Task: estimate the r2SCAN+rVV10 result for NbCuCO<sub>5</sub> (space group C2/c).
Answer: largest atomic magnetic moment 0.70 μ_B, saturation magnetic polarisation J<sub>s</sub> 0.03 T and E(lowest non-FM order) − E(FM) -37 meV per magnetic atom

Task: estimate the r2SCAN meta-GGA result for SnFeW<sub>2</sub> (space group P2/m) (remark: the magnetic order is undecided).
Answer: largest atomic magnetic moment 2.65 μ_B, saturation magnetic polarisation J<sub>s</sub> 0.41 T, absolute value of the spin polarization at E<sub>F</sub> 7 % and E(lowest non-FM order) − E(FM) 0.0 meV per magnetic atom

Q: What does r2SCAN meta-GGA give for a Mn<sub>3</sub>Zr<sub>2</sub>Ge(11-20) slab (space group P6<sub>3</sub>/mmc)?
A: The surface energy σ is 1.72 J m⁻².

Task: estimate the r2SCAN+U result for V<sub>2</sub>SiO<sub>4</sub> (space group Imma).
Answer: theoretical energy gap 2.09 eV

Task: estimate the r2SCAN+rVV10 result for SbSeS<sub>5</sub> (space group P1).
Answer: shear modulus G 5 GPa and Young's modulus 12 GPa

Q: What does r2SCAN meta-GGA give for Lu<sub>2</sub>Sr<sub>2</sub>O<sub>5</sub> (space group Pbam)?
A: The volume per atom is 14.9 Å^3/atom.

Task: estimate the r2SCAN+DMFT at 600 K with a fixed double counting result for Mo<sub>11</sub>Ni<sub>4</sub>N<sub>16</sub> (space group P3m1) (double counting: fixed, bands: r2scan, kelvin: 600).
Answer: DMFT magnetic-ion character of the band-edge states (lesser of the two edge values, 0 if there is no gap or a broad band defines it) 0.00 %

Task: estimate the r2SCAN meta-GGA result for Rh3Te8 (space group P2/m).
Answer: energy released in the reaction with solid sulfur 0.16 eV per S atom